Computed values

r2SCAN+rVV10 run on amorphous Al58La42 oxynitride with 47% N (remark: a learned potential made the glass) finished: mass per unit volume = 4.81 g/cm3